Task: estimate the r2SCAN meta-GGA result for Ta3In2S6 (#155).
Answer: N(E) within ~0.4 eV of EF 0.254 states/eV per atom

Q: What does v2-sregTM give for PdPt3Se8 (#148) (under biaxial strain of +2.4% in the (0001) plane, other dimensions fixed)?
A: The N(E) within ~0.4 eV of EF is 0.664 states/eV per atom.

Task: estimate the r2SCAN+rVV10 result for zirconium dodecaboride (ZrB12) (#225) ((111) in-plane biaxial strain of +2.4%).
Answer: N(E) within ~0.4 eV of EF 0.100 states/eV per atom

Task: estimate the vdW-DF3-opt1 result for W2MoReSe8 (Imm2) (+3% biaxial strain in the (010) plane).
Answer: N(E) within ~0.4 eV of EF 0.304 states/eV per atom